Compound, Symmetry, Case, Functional, Spin population summed over all Ni atoms [electrons], Spin population summed over all O atoms [electrons], Spin population summed over all Y atoms [electrons]
cubic Y₂O₃, No. 206, "nickel at the yttrium position, defect charge -2, S = 1/2, Y position (6 × O, d_avg = 2.28 Å), ~C1 point symmetry", PBEsol on HSE06 geometries, 0.91, 0.10, -0.02